| Compound | Space group | Theory | Remark | Electron effective mass m* [m_e] |
|---|---|---|---|---|
| rhombohedral MgAl2TiO6 | R3 | AM05 | doubtful | 4.06 |
| monoclinic SnGeSeTe | P2_1/m | rVV10 | - | 0.19 |
| rhombohedral CsLaIn2I6 | R3 | DFT-PBEsol | doubtful: two programs disagree under PBEsol | 7.74 |
| monoclinic Sr2CaSSe2 | C2/c | DFT-r2SCAN | doubtful | 0.41 |
| orthorhombic In5NP3As | Imm2 | DFT-HSE06 | - | 0.05 |
| monoclinic GeSiS2Se2 | C2 | DFT (LDA) | - | 0.48 |
| monoclinic Na2Sn2O5 | C2/m | r2SCAN+D3(BJ)-ATM | - | 0.33 |
| tetragonal AuAsO4 | I-4 | mBJ | doubtful | 3.51 |
| orthorhombic Ti2N2O | Cmc2_1 | GAM | - | 1.00 |
| Ag2SnSeTe2 | Cmc21 | HISS | - | 0.11 |
| tetragonal LaBiO2Se | I4mm | SCAN+rVV10 | - | 0.26 |
| orthorhombic Nb2Se5 | Fdd2 | DFT-r2SCAN | doubtful: this method may have relaxed the cell to another structure than the given one | 2.27 |
| monoclinic In4BiSb3S12 | Pm | DFT-PBEsol | - | 0.39 |
| monoclinic Sr4PbTe3Se2 | Cm | rev-vdW-DF2 | doubtful | 0.18 |
| cubic CaMnCr4Se8 | F-43m | DFT-PBEsol | - | 0.30 |
| tetragonal Ba2PdH4 | I4/mmm | TASK | - | 0.68 |
| MgZn2SeTeS | Cm | DFT-PBEsol | - | 0.12 |
| orthorhombic YSeO | Cmce | DFT-HSE06 | doubtful | 0.39 |
| orthorhombic Ba2Mg3CdSb4 | C222 | DFT-r2SCAN | - | 0.30 |
| CsSrBiBr6 | P312 | TASK | - | 1.86 |
| Li2Ga2Se3Te | C2 | optB88-vdW | - | 0.24 |
| rhombohedral LiIrBiAsO6 | R3 | DFT-HSE06 | - | 0.93 |
| monoclinic KNaC2N2 | C2/c | DFT-r2SCAN | - | 0.88 |
| tetragonal Ca3SbIBr2 | P4/mmm | DFT-r2SCAN | - | 0.36 |
| Mg2HgO3 | P42/mmc | DFT-HSE06 | - | 0.35 |
| HgAl4As4Se | R3m | DFT-r2SCAN | - | 0.13 |
| AcLu3O4Se2 | Cm | DFT-PBEsol | - | 0.44 |
| rhombohedral Pb6ZnS2Se5 | R3m | DFT-PBEsol | - | 0.77 |
| rhombohedral Ga3BP4 | R3m | EV93 | - | 0.26 |
| tetragonal AgCd2InS4 | I-42m | DFT-PBEsol | - | 0.09 |
| triclinic NaCuHgGeSSe3 | P1 | DFT-HSE06 | - | 0.13 |
| cubic Cs2LiSb | F-43m | vdW-DF-cx | - | 0.16 |